Computed values

* ZrTi2VSi4 [Pmmm]: r²SCAN largest Si–ligand distance in the first coordination shell 2.963 Å
* hexagonal Co₂AlCu [P6̄m2], in the Co₂NiCu lattice: LDA total magnetic moment per atom 0.18 μB per atom
* K3NbO8 [I-42m]: PBEsol minimum optical phonon frequency ω_min at the Γ point (imaginary modes negative) 27.13 1/cm, average electronic part of the relative permittivity 2.810, static refractive index n(0) averaged over directions 1.676, birefringence (ne − no) -0.004
* hexagonal WMoS₂Se₂ [P6̄m2], under uniaxial strain of +1% in the [11̄00] direction, other dimensions fixed: PBE+D3(BJ) ⟨dNN⟩ 2.470 Å, shortest center-to-vertex distance in the Mo coordination polyhedron 2.416 Å, largest Mo–ligand distance in the first coordination shell 2.423 Å
* cubic SrTiO₃ [Pm3̄m]: PBEsol Poisson's ratio νH in the Hill approximation 0.235, polycrystalline longitudinal sound velocity 8.182 km/s, S-wave velocity of the polycrystalline material 4.817 km/s, Debye characteristic temperature from elastic data 695.5 K; vs measured: Poisson's ratio = 0.226 (perovskite, 298 K, Hill average of single-crystal elastic constants, ultrasonic pulse), longitudinal speed of sound = 8.03 km/s (perovskite, isotropic aggregate value), transverse speed of sound = 4.77 km/s (perovskite, isotropic aggregate), Debye temperature = 490 K
* orthorhombic Ca₂Mg₂HfScGe₄ [Amm2], (001) in-plane biaxial strain of -0.8%: PET-MAD-S 1.6 (machine-learned potential) atomic volume 20.8 Å³/atom
* tetragonal CsKMgSe₂ [P4̄m2]: GW (G0W0 from PBE) calculated min. direct gap 3.185 eV
* orthorhombic B₄AlSb₅ [Imm2]: PBE ΔHf 0.37 eV/atom
* orthorhombic Ba₂SnTiO₆ [Pmm2]: r²SCAN ΔHf -2.94 eV/atom
* tetragonal C₅SiN₈ [I4̄]: PBEsol unit-cell edge length a 5.623 Å, length of lattice vector c 5.636 Å, density 3.731 g/cm3, ⟨dNN⟩ 1.467 Å
* orthorhombic NbSn₂ [Fddd], -2.4% uniaxial deformation along [001]: PBEsol largest Nb–ligand distance in the first coordination shell 2.946 Å, ⟨ε⊥⟩ 0.646 %
* tetragonal Hg₃S₂Se [I4̄m2]: PET-OMat-S (machine-learned potential) (remark: without LO-TO splitting) highest Γ-point phonon frequency 237 1/cm